Computed values

## BaSi₀.₅Ge₀.₅O₃ (P2₁2₁2₁, #19), random solid solution
DFT-r2SCAN results
E_mix: 2.9 meV per atom
regular solution parameter Ω: 0.059 eV per shared site
density: 4.72 g/cm³
excess volume relative to Vegard's law: 0.0 %

## V₀.₇₅Fe₁.₂₅O₃ (R-3c, #167), random solid solution
r2SCAN+U results
E_mix: 3.1 meV per atom
regular solution parameter Ω: 0.033 eV per shared site
density: 5.11 g/cm³
excess volume relative to Vegard's law: 0.0 %

## Co₀.₂₅Mn₀.₇₅Si (P2₁3, #198), random solid solution
DFT-r2SCAN results
E_mix: 23.9 meV per atom
regular solution parameter Ω: 0.255 eV per shared site
spin magnetisation per atom: 0.77 μB per atom
density: 6.08 g/cm³
excess volume relative to Vegard's law: -0.2 %

## In₀.₉₃₈Co₀.₀₆₂Sb (F-43m, #216), random solid solution
r2SCAN+rVV10 results
E_mix: 5.1 meV per atom
regular solution parameter Ω: 0.173 eV per shared site
density: 5.70 g/cm³
excess volume relative to Vegard's law: 0.2 %

## Mn₀.₅Co₀.₅Sn₂ (I4/mcm, #140), random solid solution
DFT-r2SCAN results
E_mix: 7.1 meV per atom
regular solution parameter Ω: 0.085 eV per shared site
density: 8.28 g/cm³
excess volume relative to Vegard's law: 0.5 %

## Si₀.₉₃₃W₀.₀₆₇C (F-43m, #216), random solid solution
DFT-r2SCAN results
E_mix: 70.6 meV per atom
regular solution parameter Ω: 2.270 eV per shared site
spin magnetisation per atom: 0.00 μB per atom
density: 3.97 g/cm³
excess volume relative to Vegard's law: 0.6 %

## SrSi₀.₅Ge₀.₅O₃ (C2/c, #15), random solid solution
DFT-r2SCAN results
E_mix: 2.9 meV per atom
regular solution parameter Ω: 0.059 eV per shared site
density: 4.00 g/cm³
excess volume relative to Vegard's law: 0.0 %

## In₀.₄₉₂Al₀.₅₀₈P (F-43m, #216), random solid solution
r2SCAN+rVV10 results
E_mix: 10.4 meV per atom
regular solution parameter Ω: 0.084 eV per shared site
density: 3.70 g/cm³
excess volume relative to Vegard's law: -0.5 %

## LaPd₀.₇₅Ni₀.₂₅Ge₂ (Cmcm, #63), random solid solution
DFT-r2SCAN results
E_mix: -0.3 meV per atom
regular solution parameter Ω: -0.005 eV per shared site
density: 7.59 g/cm³
excess volume relative to Vegard's law: 0.1 %

## La₃Ir₀.₂₅Ta₀.₇₅O₇ (Cmcm, #63), random solid solution
DFT-r2SCAN results
E_mix: 0.6 meV per atom
regular solution parameter Ω: 0.035 eV per shared site
spin magnetisation per atom: 0.00 μB per atom
density: 7.21 g/cm³
excess volume relative to Vegard's law: 0.3 %

## CuRh₂SSe₃ (Fd-3m, #227), random solid solution
DFT-r2SCAN results
E_mix: 7.1 meV per atom
regular solution parameter Ω: 0.066 eV per shared site
density: 6.79 g/cm³
excess volume relative to Vegard's law: -0.1 %

## CuGaTe1.5Se0.5 (I-42d), random alloy
r2SCAN+rVV10 results
E_mix: 13.9 meV per atom
regular solution parameter Ω: 0.149 eV per shared site
density: 5.93 g/cm³
excess volume relative to Vegard's law: 0.1 %

## CuGa₀.₁₂₅B₀.₈₇₅Se₂ (I-42d, #122), random solid solution
DFT-r2SCAN results
E_mix: 14.7 meV per atom
regular solution parameter Ω: 0.537 eV per shared site
density: 5.69 g/cm³
excess volume relative to Vegard's law: 0.0 %

## Bi₂Fe₃AlO₉ (Pbam, #55), random solid solution
r2SCAN+U results
E_mix: 8.6 meV per atom
regular solution parameter Ω: 0.173 eV per shared site
spin magnetisation per atom: 0.00 μB per atom
density: 6.33 g/cm³
excess volume relative to Vegard's law: 0.0 %

## In₂SiGeO₇ (C2/m, #12), random solid solution
DFT-r2SCAN results
E_mix: 4.1 meV per atom
regular solution parameter Ω: 0.090 eV per shared site
density: 5.36 g/cm³
excess volume relative to Vegard's law: -0.1 %

## Y₆W₀.₂₅Te₀.₇₅O₁₂ (R-3, #148), random solid solution
DFT-r2SCAN results
E_mix: 0.0 meV per atom
regular solution parameter Ω: 0.003 eV per shared site
density: 5.59 g/cm³
excess volume relative to Vegard's law: 0.0 %

## AlNb₀.₂₅Ta₀.₇₅O₄ (C2/m, #12), random solid solution
DFT-r2SCAN results
E_mix: 0.2 meV per atom
regular solution parameter Ω: 0.006 eV per shared site
density: 5.89 g/cm³
excess volume relative to Vegard's law: 0.0 %

## Al₀.₇₅Mo₀.₂₅N (P6₃mc, #186), random solid solution
DFT-r2SCAN results
E_mix: 168.0 meV per atom
regular solution parameter Ω: 1.792 eV per shared site
spin magnetisation per atom: 0.03 μB per atom
density: 4.35 g/cm³
excess volume relative to Vegard's law: 3.1 %

## CdTe₀.₁₁₄S₀.₈₈₆ (F-43m, #216), random solid solution
r2SCAN+rVV10 results
E_mix: 11.3 meV per atom
regular solution parameter Ω: 0.223 eV per shared site
density: 4.97 g/cm³
excess volume relative to Vegard's law: -0.3 %

## Cd₀.₆₂₅Zn₀.₃₇₅S (P6₃mc, #186), random solid solution
r2SCAN+rVV10 results
E_mix: 14.7 meV per atom
regular solution parameter Ω: 0.125 eV per shared site
density: 4.63 g/cm³
excess volume relative to Vegard's law: -0.2 %

## Ni₃Pt₀.₇₅Al₀.₂₅ (Pm-3m, #221), random solid solution
DFT-r2SCAN results
E_mix: 18.2 meV per atom
regular solution parameter Ω: 0.389 eV per shared site
spin magnetisation per atom: 0.56 μB per atom
density: 11.69 g/cm³
excess volume relative to Vegard's law: 0.3 %

## CaV₁.₅Cr₀.₅O₄ (P2₁/c, #14), random solid solution
r2SCAN+U results
E_mix: 0.9 meV per atom
regular solution parameter Ω: 0.017 eV per shared site
density: 4.66 g/cm³
excess volume relative to Vegard's law: 0.0 %

## ZnTa₀.₅Sb₁.₅O₆ (P4₂/mnm, #136), random solid solution
DFT-r2SCAN results
E_mix: 2.7 meV per atom
regular solution parameter Ω: 0.064 eV per shared site
density: 7.05 g/cm³
excess volume relative to Vegard's law: 0.2 %

## Zr₀.₉₃₈Ni₀.₀₆₂O₂ (P2₁/c, #14), random solid solution
DFT-r2SCAN results
E_mix: 31.8 meV per atom
regular solution parameter Ω: 1.630 eV per shared site
spin magnetisation per atom: 0.00 μB per atom
density: 5.75 g/cm³
excess volume relative to Vegard's law: 0.7 %